First-principles data

According to PET-MAD-S 1.6 (machine-learned potential), Hf2Ti3MoN6 [P-3m1] has a volume of 10.3 Å³/atom.